Simulation summary

Calculations on Mn4Pd (I4/mmm, #139) with PET-OMat-S (machine-learned potential) (remark: not the ground state) yield a volume of 12 Å³ per atom.
Calculations on Co2NiAl3 (C2/m, #12) (-4.5% biaxial strain in the (001) plane, other dimensions held) with r2SCAN (remark: without LO-TO splitting) yield a highest Γ-point phonon frequency of 497 1/cm.
Calculations on Zr2RuSi2 (P4/mbm) with PET-OMat-S (machine-learned potential) yield a G_VRH of 96.44 GPa, a Hill-averaged Young's modulus of 242.5 GPa, an elastic stiffness constant C11 of 281.3 GPa, an elastic stiffness constant C12 of 151.7 GPa, an elastic stiffness constant C13 of 98.39 GPa and an elastic stiffness constant C33 of 250.7 GPa.
Calculations on MgGeAs2O8 (C2/m, #12) with r2SCAN yield a minimum optical phonon frequency ω_min at the Γ point (imaginary modes negative) of 152.6 1/cm, an average ε∞ of 3.296 and a n∞ (orientational average) of 1.815.
With r2SCAN, we obtain for ordered Mg0.5Cd0.5HOCl (P3m1, #156) (remark: without LO-TO splitting) a highest Γ-point phonon frequency of 3740 1/cm.
Calculations on CdZn4Se4Te (Imm2) with HSE06 yield a volume of 25 Å³ per atom.
With HSE06, we obtain for HfAu4Zn (Cmmm, #65) a DOS near EF (about ±0.2 eV) of 0.268 states/eV per atom.
With PET-OMat-S (machine-learned potential), we obtain for HgHfCl6 (R-3, #148) (+3% uniaxial strain along [0001]) a volume of 27 Å³ per atom.
With SCAN+rVV10, we obtain for ZnLaAg2 (R-3m, #166) (on the lattice of MgLaAg2) a computed electronic band gap of 0.0 eV.
Calculations on KLuTe2 (R-3m, #166) with PBEsol yield an elastic stiffness constant C13 of 18.79 GPa, an elastic stiffness constant C33 of 50.52 GPa, an elastic stiffness constant C44 of 20.92 GPa, a VRH Poisson's ratio of 0.241, a longitudinal wave velocity of the polycrystalline aggregate of 3.119 km s⁻¹ and a vt (polycrystal) of 1.822 km s⁻¹.
Calculations on Co3Ag2Ni3 (P3m1, #156) with PBEsol yield an E_f of 0.2 eV per atom.
With PBEsol, we obtain for RbCdSb (P63/mmc) a volume of 36 Å³ per atom.
With PET-OMAD-S (machine-learned potential), we obtain for MgBe3Se4 (P-43m, #215) a vt (polycrystal) of 2.951 km s⁻¹ and a θD from elastic constants of 366.4 K.
Calculations on CuGeTe (Pmn21, #31) (on the lattice of PdGeTe) with r²SCAN+SOC yield a DOS near EF (about ±0.2 eV) of 0.476 states/eV per atom.
With PBEsol, we obtain for CaYSn2 (P4/mmm, #123) (remark: without LO-TO splitting) a highest Γ-point phonon frequency of 203 1/cm.
With r2SCAN, we obtain for MgTlSbCl6 (P312, #149) a minimum optical phonon frequency ω_min at the Γ point (imaginary modes negative) of 17.48 1/cm.